crystal, space group, case, method, remark, result
ordered Zr0.6Ti0.4N, C2/m, "tungsten incorporated on the zirconium sublattice (site 1 of 2), substituted fraction x = 1/15", DFT (PBEsol), -, substitution energy 3.4 eV
SrZn2AlSi, I4mm, "(100) surface, 8.5 Å film", r²SCAN+D3(BJ), -, theoretical band gap 0.0 eV
ZrS2Br2, -, "neutral vacancy on the zirconium sublattice in a sheet, vs. pure elements, 30 atoms/cell", SevenNet-l3i5 (machine-learned potential), -, formation energy 6.2 eV
CoAs2O6, P-31m, "(10-11) surface, 6.1 Å film", HISS, not the ground state, magnetic moment 0.3 μB/atom
Li2RaSiS4, I-42m, "(100) surface, slab thickness = 13.2 Å", DFT (r2SCAN), -, electron affinity 2.9 eV
RuPt4Cu2Al, P4/mmm, -, DFT (r2SCAN), -, lattice constant a 3.876 Å; lattice constant c 7.428 Å
In2Al4P5Sb, P3m1, -, sX-LDA, -, theoretical widest gap near the Fermi level 0.696 eV; theoretical gap between filled and empty levels 0.696 eV
LiBi3O4At2, Amm2, "(110) surface, 5.9 Å film", DFT (r2SCAN), -, surface energy 0.5 J/m2
TiTaWMo, F-43m, "neutral molybdenum-on-tungsten antisite, vs. pure elements, 32 atoms/cell", DFT (r2SCAN), -, formation energy -0.3 eV
SrCdNi6O8, Pm-3, -, AM05, doubtful: it includes the strain energy of another functional's geometry, energy of mixing from CdNi3O4 and SrNi3O4 in the Pm-3n structure -7.937 meV/atom
NiNbP2, P63/mmc, "tantalum incorporated on the niobium sublattice, substituted fraction x = 1/8", DFT (r2SCAN), -, density of states within about 0.4 eV of the Fermi level 0.385 states/eV per atom
IrNiGe2Si2, R-3m, -, TM, -, density of states within about 0.4 eV of the Fermi level 0.312 states/eV per atom